Formula & Symmetry & Case & Functional & Remark & Result \\
\hline
rearranged bare (0001)-oriented beta-Si$_3$N$_4$ surface after adsorbing 2.7 × 10¹⁴ Cl atoms/cm² & - & 1.50 nm^2 surface supercell & r2SCAN+rVV10 & a rebuilt layer, which a real surface needn't reach; from a provisional projection & ICOHP(Cl-Si), mean for added Cl bonded to 1 Si -8.02 eV; ⟨ICOBI⟩(Cl–Si), added Cl, CN_Si = 1 0.91 \\
cubic cobalt disilicide (CoSi$_2$) & Fm$\bar{3}$m, No. 225 & (111) cleavage through a layer of substitutional Pd on Co sites, CaF2-type structure, Pd areal density 2.05 nm⁻² or 1 per 4 in-plane primitive cells, neutral supercell, cut between layers spaced 1.53 Å, Si outermost on both faces, Pd residing on the relaxed cleaved surface & r2SCAN & - & E$_{vac}$ − E$_F$ (of the face with Pd) 5.07 eV \\
cubic boron monoarsenide (BAs) & F$\bar{4}$3m, No. 216 & relaxed [111] tensile loading at a fixed hydrostatic pressure of 8 GPa, with the pressurized crystal as the stress and strain reference & r2SCAN & - & volume strain ε$_V$ in tension at ε = 15% 12.7 %; volume strain ε$_V$ in tension at ε = 17.5% 15.0 %; volume strain ε$_V$ in tension at ε = 18.8% 16.2 %; volume strain ε$_V$ in tension at ε = 20% 17.4 % \\
amorphous In$_2$O$_3$ & - & In atom (with a share of the trapped electrons; neighbours O at 2.12, 2.14, 2.22 and 2.25 Å; nearest metal In at 3.16 Å; 2.46 Å from the defect) at interstitial H (charge -1; as a hydroxyl; nearest metals In at 2.5 Å, In at 2.7 Å, In at 2.8 Å, In at 2.9 Å and In at 2.9 Å) & HSE06 ΔSCF on r2SCAN geometries & not checked against measurements; a learned potential made the glass; it may ionize in a larger cell; metals trap two of the electrons, and in HSE06 such forms are almost never as stable as charge +1; includes a lasting rearrangement of the glass; without the cell's charged background, about 0.2 eV higher per unit of positive charge & In 3d core-level binding energy shift relative to the In average in the defect-free film -0.48 eV \\
4H-carborundum & - & vacancy-P pair ($\mathrm{V_{Si}}$–$\mathrm{P_{Si}}$), Si_h–Si_k site pair, M(q = -2) = 1 μ_B, M(q = -3) = 0 μ_B & HISS & - & mass-weighted displacement ΔQ between charge states -2 and -3 0.77 amu^½ Å; ΔR$_{max}$ between charge states -2 and -3 0.07 Å \\
reaction Co(iPr-amd)2(g) → Co(s) + 2 CH3CN(g) + 5 C2H4(g) + 2 HCN(g) + 3 H2(g) & - & iPr-amd: N,N'-diisopropylacetamidinate & RPBE//rev-vdW-DF2 & this method missed its lab check, putting depositions too far uphill & electronic reaction energy ΔE$_r$ 7.07 eV; Δ$_r$G at 200 °C, p$_i$ = 1 bar for every gas -2.53 eV; Δ$_r$G at 300 °C, p$_i$ = 1 bar for every gas -4.24 eV; Δ$_r$G at 400 °C, p$_i$ = 1 bar for every gas -5.94 eV \\
luzonite Ga$_{0.75}$Al$_{0.25}$As & P$\bar{4}$3m, No. 215 & Pb on the Al site ($\mathrm{Pb_{Al}}$), ordered alloy & HSE06 & spin-orbit coupling matters here, and is left out; this method missed its lab check & (+/0) defect level above the top of the valence band 1.46 eV; donor ionization energy (+/0) 0.21 eV \\
monoclinic HfO2 & P21/c & interstitial Mo & DD-RSH-CAM & a lower state may be missing; less sure for a partly filled d or f shell; this method missed its lab check & acceptor ionization energy (0/−) 5.98 eV; (0/−) defect level below the bottom of the conduction band 0.86 eV \\
amorphous In-Ga-Zn oxide (In:Ga:Zn = 1:4:1) & - & O atom (bonded to 1 In, 2 Ga and 1 Zn; 3.58 Å from the defect) at an O vacancy (charge +2; the missing O was bonded to 2 In and 1 Ga; nearest metals In at 2.3 Å, Ga at 2.7 Å, In at 2.8 Å, Ga at 3.1 Å and Ga at 3.3 Å) & r2SCAN & not checked against measurements; a learned potential made the glass; without the cell's charged background, about 0.2 eV higher per unit of positive charge; with the core hole its sign may differ & initial-state O 1s core-level binding energy shift relative to the O average in the defect-free film 0.35 eV; O 1s BE shift (initial state only, same atom, defective minus pristine) 0.01 eV \\
cubic wolfram (W) & Im$\bar{3}$m, No. 229 & randomly distributed Mg_W substitutional defects, concentration of 6.0 per 100 host sites & PBEsol & - & crystallographic density D$_x$ 18.6 g/cm^3; volume change relative to the perfect crystal with the same number of lattice sites (uncertainty at least 0.5 percentage points) 0.2 % \\
HF$_2$⁻/NH$_4$⁺ attack on the Si–N bond of Si(OSiH$_3$)(NH$_2$)$_2$–NHSiH$_3$ (SiON cluster model) in water & - & associative route in 1 M pre-associated etchant with 3 extra explicit solvent waters & ωB97M-V/SMD//B3LYP-D4 & this method missed its lab check & electronic energy of INT3 (adduct) relative to the separated reactants -143.7 kJ/mol; ΔE$_{TS4}$ for 2-fold H transfer vs. separated reactants -85.6 kJ/mol; ΔE(INT4, adduct) vs. separated reactants -108.7 kJ/mol; ΔE$_{el}$(TS5, Si–N cleavage) vs. separated reactants -82.2 kJ/mol; electronic energy of the product complex relative to the isolated reactants -174.8 kJ/mol \\
Si-centred dangling bond with O₂Si back-bonds near the interface of SiO$_2$ grown on Si(110) & - & 1.4 Å into the amorphous SiO2 from interface 1, total charge 0, reaction: among the atoms of Si• + H2S, a step that breaks S-H and forms Si-H & HISS & one path at one site in one model; the reactants have a lower arrangement; the products have a lower arrangement; not checked against measurements & total-energy change from initial to final state -0.23 eV \\
bare Rh(111) & - & band of the rock of CH3 bonded to C (mixed with the C-C stretch of CH3 bonded to C; the 2nd highest in wavenumber of 3 such; one mode per cell) at the reacting site before the step Et* + H* → C2H6 (earlier: C2H6 dissociates at a bond to H), 1.0 nm² cell & PBEsol & not checked against measurements & infrared intensity per cell for polarization perpendicular to the surface 0.8 km/mol \\
vacancy-compensated Sc-doped Hf$_{0.75}$Zr$_{0.25}$O$_2$ (monoclinic, P21/c) with 12.5% Sc on cation sites and 3.12% vacancies on O sites & - & σ = 0, single SQS configuration, Hf$_{21}$Zr$_7$Sc$_4$O$_{62}$ & r2SCAN+rVV10 & - & mean Z* of Sc 3.87 e; mean Z* of Hf 5.09 e; mean Z* of Zr 5.17 e; mean Z* of O -2.56 e \\
reaction Ni(tmeda)Cl2* → Ni(CH3N(CH2)CH2CH2N(CH3)CH3)Cl2* + H* on Al/Ni-terminated NiAl(110) precovered with 3.0 CH3CH(CH2)CH3 per nm² & - & 1.64 nm² cell, tmeda: tetramethylethylenediamine & harmonic transition-state theory on rev-vdW-DF2 & this method missed its lab check on clean surfaces' barriers; the barrier may be far too high, as the path may not begin at the reactant's lowest pose; the barrier may be too low, as DFT didn't follow the whole path; may be too fast, as any rise to the separated fragments isn't counted & lg(k$_{fwd}$/s⁻¹) at 200 °C -5.8; lg(k$_{fwd}$/s⁻¹) at 300 °C -2.8; lg(k$_{fwd}$/s⁻¹) at 400 °C -0.6; log10 of the probability of reaction per impinging gas molecule at 300 °C, provided the layer does not block it -9.2 \\
gaseous LaH(NEtMe)2 & - & name: bis(ethylmethylamido)hydridolanthanum & r2SCAN-D4//ωB97X-D3(BJ) & not checked against measurements & ionization energy without geometry relaxation 6.81 eV; first adiabatic ionization energy 6.47 eV; EA_v 0.43 eV; adiabatic electron affinity (AEA) 0.51 eV; E(neutral) − E(anion) at the anion's equilibrium geometry 0.62 eV \\
C adsorbed on the Al/Co-terminated (110) surface of CoAl with 4.4 preadsorbed N atoms per nm² & - & cell cross-section 0.91 nm^2 & RPBE//rev-vdW-DF2 & the same calculation in rev-vdW-DF2 missed its lab check on clean surfaces; the program warned about an electronic state & formation energy relative to CH$_4$(g) and H$_2$(g) 2.56 eV; ΔE$_{ads}$ relative to the clean surface (positive = weaker adsorption) 0.61 eV \\
added carbon atom in amorphous Ta$_{75}$Si$_{25}$ & - & in one cell, at the highest saddle of the easiest endless path, with nearby atoms Si 2.02, Ta 2.05, Ta 2.06, Ta 2.13, Ta 2.45 Å away & r2SCAN & a learned potential made the glass & Bader charge on C -1.85 e; approximate partial volume of C 7.7 Å3; largest displacement of any host atom (here Ta) 0.88 Å \\
F-terminated Si$_{0.5}$Ge$_{0.5}$(100)-(2×1) with one F per dimer atom & - & etch step (*Ge)(*Si)(*SiF)GeF + HF(g) → (*Ge)(*Si)GeF2 + *SiHF (HF breaking the Ge-Si dimer bond), Ge site, starting neighbours F 1.75 Å, Si 2.40 Å, Si 2.47 Å, Ge 2.44 Å, the 2.47 Å bond breaks, 1.22 nm² surface cell & transition-state theory on HSE06-D3(BJ)//r2SCAN+rVV10 & r2SCAN+rVV10 missed its lab check on barriers; one random arrangement of the alloy & decadic logarithm of the barrier-crossing frequency per vacant site in s⁻¹ from the gas at 1 Torr and 25 °C -17.7; decadic logarithm of the barrier-crossing frequency per vacant site in s⁻¹ from the gas at 1 Torr and 250 °C -8.8; decadic logarithm of the barrier-crossing frequency per vacant site in s⁻¹ from the gas at 1 Torr and 600 °C -3.9; log₁₀[k(25 °C)/s⁻¹] for reaction from the adsorbed complex -15.1; log₁₀[k(250 °C)/s⁻¹] for reaction from the adsorbed complex -3.0; log₁₀[k(600 °C)/s⁻¹] for reaction from the adsorbed complex 3.3 \\
hydroxyl-terminated hexagonal La$_2$O$_3$(0001) with a surface OH density of 10.0 nm⁻² & - & C atom (in C12H29N3Ta; bonded to 2 H, N and C; 2.4 Å above the adsorbate-free surface's top heavy atom; one of 3 alike) of the adsorbed product of the step O-H* + Ta(NtBu)(NEt2)3 → O-Ta(NtBu)(NEt2)2* + HNEt2, coverage = 0.83/nm2 & r2SCAN ΔSCF on r2SCAN+rVV10 geometries & not checked against measurements; one of several forms of this termination; the surface is metastable, as it has a lower form; the product may have lower forms & initial-state part of the C 1s shift (relative to C bonded to 2 H, N and C in gaseous Ta(NtBu)(NEt2)3, a mean over 6 such atoms) -0.49 eV \\
Cu substituting for Si at the Σ5 (310)[001] symmetric tilt grain boundary in fluorite NiSi2 & - & one solute atom per 0.92 nm² & RPBE & not checked against measurements; may depend strongly on the coverage; the fracture surfaces are metastable; the cut leaves faces that lie above the crystal's plain ones & Δ(2γ_int) per solute atom in the Rice-Wang model, solute in the as-cleaved position (negative = embrittling) 0.61 eV \\
adsorbate-free Cu(111) & - & band of the rock of CH3 bonded to N (the 3rd highest in wavenumber of 3 such; one mode per cell) at the reacting site after the step SiMe3(NMe2) → SiMe3* + NMe2*, supercell cross-section 0.9 nm² & rev-vdW-DF2 & not checked against measurements; the product may have lower forms & infrared intensity per cell for polarization perpendicular to the surface 0.0 km/mol \\
AlF3 & - & recoiling Al atom, α-AlF3 structure, bonded to 6 F, 176-atom cell at 0 K, kicked along [-0.28 1 -0.72 -0.28], 24° from pointing at a bonded neighbour, on a line that passes 0.8 Å from the F atom 1.6 Å ahead, one trajectory after a recoil of 74 eV & PBEsol on r2SCAN geometries & not checked against measurements & stored energy E$_{stored}$ of the displacement damage after structural relaxation 12.16 eV \\
zinc-blende GaAs & F-43m & S on As's site next to a vacancy of Ga, in its lowest form at each charge & DD-r2SCAN & the spin is unsure & lowest principal value of the force dipole tensor at defect charge q = 0 (positive when it dilates the crystal) -9.8 eV; intermediate principal elastic dipole component, charge 0 (sign convention: positive = expansive) -9.8 eV; P$_1$ in the 0 charge state (elastic dipole principal values ordered P$_1$ ≥ P$_2$ ≥ P$_3$, positive for dilatation of the crystal) -0.2 eV \\
amorphous In-Zn-O with In:Zn = 5:1 & - & O atom (neighbours Zn at 1.90 Å (which has 4 O), In at 2.14 Å (5 O), In at 2.17 Å (6 O), In at 2.48 Å (7 O); 3.91 Å from the defect) at an O vacancy holding one H (charge -1; as H on metal; the missing O was bonded to 3 In; nearest metals In at 1.9 Å, In at 2.0 Å, In at 3.4 Å, In at 3.5 Å and Zn at 3.5 Å) & LAK on r2SCAN geometries & such values missed their lab check; a learned potential made the glass; it may ionize in a larger cell; metals trap two of the electrons, and in HSE06 such forms are almost never as stable as charge +1 & ¹⁷O NMR quadrupolar coupling parameter C_Q 2.57 MHz; EFG asymmetry parameter η 0.28 \\
OH-terminated amorphous SiO$_2$ (4.1 OH nm⁻²) & - & band of the antisymmetric Si-O stretch of OH bonded to Si (mixed with the bend of OH bonded to Si; Si-O stretch of OH bonded to Si; one mode per cell), supercell cross-section 1.5 nm² & rev-vdW-DF2 & such values missed their lab check in r2SCAN+rVV10; one small patch, and a learned potential made the glass & ν̃_harm 1032 1/cm \\
a-InGaZnO (In:Ga:Zn = 5:1:3) & - & O atom (neighbours Ga at 1.79 Å (which has 3 O), In at 2.04 Å (4 O), Zn at 2.09 Å (3 O); 1.66 Å from the defect) at an O vacancy holding one H (charge 0; as H on metal; the missing O was bonded to 1 Ga and 2 Zn; nearest metals Zn at 1.6 Å, Zn at 2.0 Å, Ga at 2.3 Å, In at 3.1 Å and Ga at 3.4 Å) & LAK on r2SCAN geometries & not checked against measurements; a learned potential made the glass; it may ionize in a larger cell; this form is never the stable one in HSE06 & A$_{iso}$(¹⁷O) -66.8 MHz; ¹⁷O hyperfine coupling A$_{xx}$ (smallest-magnitude principal value) -52.9 MHz; intermediate-magnitude principal component of the oxygen-17 hyperfine interaction -53.8 MHz; ¹⁷O HFC tensor principal value of greatest magnitude -93.7 MHz \\
(2×1)-reconstructed silicon (100) surface with one bromine atom bonded to each dimer atom & - & one impact of a neutral 50 eV Ar atom, θ = 75°, impact parameters 1.18 Å to Br at 2.1 Å above the top and 0.66 Å to Br at 2.1 Å above the top, T = 0 K, depth z positive into the slab from the highest host atom, z < 0 above it & r2SCAN molecular dynamics & one trajectory, not a mean & kinetic energy of the projectile at t = 25.9 fs 50.02 eV; kinetic energy of the projectile at t = 30.1 fs 49.96 eV; kinetic energy of the projectile at t = 63.8 fs 48.41 eV; kinetic energy of the projectile at t = 79.4 fs 40.66 eV; kinetic energy of the projectile at t = 94.7 fs 45.61 eV; kinetic energy of the projectile at t = 129.8 fs 45.82 eV \\
(Ge, Sn)-codoped t-ZrO$_2$ (P42/nmc) with dopants on 6.25% and 6.25% of cation sites, respectively & - & σ = 0, single SQS configuration, Zr$_{28}$Ge$_2$Sn$_2$O$_{64}$ & HSE06 & the same calculation in r2SCAN+rVV10 missed its lab check; the tetragonal cell is distorted, and is tetragonal only on average; the cell is held, and may deform if free; functionals disagree widely & mean static k value at fixed strain 30.5; lowest principal static κ at fixed strain 17.1; middle principal static relative permittivity at fixed strain 35.7; maximum principal static dielectric constant, strain-clamped 38.7 \\
gas-phase dissociative electron attachment e⁻ + IrCp(CO)(thf) → Ir(CO)(thf)⁻ + Cp & - & thf: tetrahydrofuran & B2GP-PLYP-D3(BJ)//ωB97X-D3(BJ) & not checked against measurements & minimum energy thermochemically required for the reaction at 0 K 2.14 eV \\
the reaction CCHCHCC* → CHCHCC* + C* on Al/Ru-terminated RuAl(110) & - & - & r2SCAN+rVV10//rev-vdW-DF2 & not checked against measurements; the slab's lower magnetic state isn't used & reaction energy with each species adsorbed separately -0.02 eV \\
trigonal ditantalum carbide (Ta$_2$C) & P$\bar{3}$m1, No. 164 & one B atom captured by the Ta monovacancy, B coordinated by 1 C and 4 Ta & r2SCAN & rough, from a coarse k-mesh & relaxation volume -1.7 Å3 \\